Computed values

With r2SCAN, we obtain for PtF4 (P2_12_12_1, #19) an atomization energy per atom with SOC of 3.15 eV per atom. With r2SCAN, we obtain for K3PtF7 (P4/mbm, #127) an atomization energy per atom with SOC of 3.73 eV per atom. With r²SCAN+rVV10, we obtain for C6H8F12N4Ta2 (P2_1/c, #14) an atomization energy per atom with SOC of 5.04 eV per atom. With r2SCAN, we obtain for Ca3HfZr2N6 (C2/m, #12) an atomization energy per atom with SOC of 6.13 eV per atom. Calculations on KTaV2O8 (Pnma) with r2SCAN yield an atomization energy per atom with SOC of 6.08 eV per atom. Calculations on KLiHfF6 (P-31c, #163) with r2SCAN yield an atomization energy per atom with SOC of 5.20 eV per atom. Calculations on LiMgIrCl6 (P-31c) with r2SCAN yield an atomization energy per atom with SOC of 3.40 eV per atom. Calculations on Mg3Hf2TiN6 (C2/m) with r2SCAN yield an atomization energy per atom with SOC of 5.83 eV per atom. With r²SCAN+rVV10, we obtain for C7H17Cl2F3N2O4Pt (P-1, #2) an atomization energy per atom with SOC of 4.10 eV per atom. Calculations on MgHfIrAl (F-43m, #216) with r2SCAN yield an atomization energy per atom with SOC of 5.14 eV per atom. Calculations on pyrochlore Ca2Os2O7 with r2SCAN yield an atomization energy per atom with SOC of 5.62 eV per atom. With r²SCAN+rVV10, we obtain for C12H8Cl2N2O2Os (Pc, #7) an atomization energy per atom with SOC of 5.33 eV per atom.